{"compound": "monoclinic Ni2PdCuSn4", "space_group": "P2/m", "method": "SevenNet-l3i5 (machine-learned potential)", "lowest zone-centre optic mode frequency (negative when imaginary) [1/cm]": 31.67}